Calculated properties

r²SCAN+rVV10 run on BaSrZn3 (Cmcm) finished: stiffness matrix element C11 = 29.5 GPa, stiffness matrix element C12 = 14.6 GPa, stiffness matrix element C13 = 19.0 GPa, stiffness matrix element C22 = 21.6 GPa, stiffness matrix element C23 = 17.1 GPa, stiffness matrix element C33 = 54.4 GPa
DFT-r2SCAN run on hexagonal Ca₃Mg₃In₂Ga intermetallic (P6̄2m) finished: stiffness matrix element C11 = 62.8 GPa, stiffness matrix element C12 = 17.6 GPa, stiffness matrix element C13 = 42.0 GPa, stiffness matrix element C33 = 30.5 GPa, stiffness matrix element C44 = 42.4 GPa
DFT-r2SCAN run on ScFe2Pt9 (P4/mmm) finished: stiffness matrix element C11 = 332 GPa, stiffness matrix element C12 = 187 GPa, stiffness matrix element C13 = 195 GPa, stiffness matrix element C33 = 328 GPa, stiffness matrix element C44 = 123 GPa, stiffness matrix element C66 = 112 GPa
DFT-r2SCAN run on tetragonal Hf₄RhAu intermetallic (P4/mmm) finished: stiffness matrix element C11 = 233 GPa, stiffness matrix element C12 = 105 GPa, stiffness matrix element C13 = 120 GPa, stiffness matrix element C33 = 195 GPa, stiffness matrix element C44 = 80.5 GPa, stiffness matrix element C66 = 59.7 GPa
r²SCAN+rVV10 run on La8Sb3As3 (C2) finished: stiffness matrix element C46 = -2.3 GPa
DFT-r2SCAN run on tetragonal Mg₃PdAu₁₂ intermetallic (P4/mmm) finished: stiffness matrix element C11 = 157 GPa, stiffness matrix element C12 = 120 GPa, stiffness matrix element C13 = 123 GPa, stiffness matrix element C33 = 159 GPa, stiffness matrix element C44 = 34.7 GPa, stiffness matrix element C66 = 33.9 GPa
r²SCAN+U run on triclinic titanium vanadium oxide TiV₃O₈ (P1) finished: stiffness matrix element C44 = 74.8 GPa, stiffness matrix element C55 = 60.8 GPa, stiffness matrix element C66 = 52.6 GPa, stiffness matrix element C14 = -6.7 GPa, stiffness matrix element C15 = 2.7 GPa, stiffness matrix element C16 = 2.2 GPa
r²SCAN+rVV10 run on C12H14O2 (P-1) finished: stiffness matrix element C44 = 10.9 GPa, stiffness matrix element C55 = 13.8 GPa, stiffness matrix element C66 = 9.6 GPa, stiffness matrix element C14 = -0.2 GPa, stiffness matrix element C15 = 5.2 GPa, stiffness matrix element C16 = -1.8 GPa